Computed values

Ca₄MgAg (P4/mmm) by r2SCAN => dip position in the reflection spectrum 460 nm, reflectivity at the bottom of the spectral dip 54 %